DFT results

With DD-r2SCAN, we obtain for F on O's site in monoclinic HfO2 in P21/c (on the O site with 3 Hf neighbours at a mean 2.08 Å, net spin 0 μB at charge +1 and 1 μB at charge 0) (remark: the host also self-traps holes; such values missed their lab check) a vertical emission energy for radiative capture of a hole by the defect in charge state 0 of 4.93 eV.